First-principles data

cubic ZnSe, nearest-neighbor v_Se–v_Zn pair by HSE => metastable (-1/-2) CTL above the VBM 1.47 eV, metastable (-1/-2) CTL below the CBM 0.95 eV
zincite (ZnO), v_O center by r²SCAN => metastable (+2/+1) CTL above the VBM 0.96 eV, metastable (+1/0) CTL above the VBM 0.39 eV
wurtzite GaN in P63mc, #186, nearest-neighbor P_N–N_i pair by HSE => metastable (+2/+1) CTL above the VBM 1.29 eV, metastable (+2/+1) CTL below the CBM 1.91 eV
wurtzite AlN, nearest-neighbor S_N–N_i pair by r²SCAN (remark: the host may rearrange around S_N–N_i(-2)) => metastable (-1/-2) CTL above the VBM 3.26 eV